amorphous SiO2 with 4.1 OH groups/nm², S atom (in O2S; bonded to 2 O, and to O of the surface) of reacted SO2 (inserted into a surface Si-O bond), surface concentration Γ = 0.69 nm⁻² by PBEsol ΔSCF on r2SCAN+rVV10 geometries (remark: not checked against measurements; one small patch, and a learned potential made the glass; the surface is metastable, as it has a lower form; other products may be lower) => core-level S 2p3/2 binding-energy shift (relative to S bonded to 2 O in gaseous SO2) -0.73 eV